crystal	space group	method	⟨ε∞⟩	long-wavelength index of refraction (isotropic average)
Ca2SSe2Sr	Immm, no. 71	DFT-r2SCAN	4.808	2.193
FSeY	P-6m2, no. 187	r²SCAN+D3(BJ)	5.945	2.438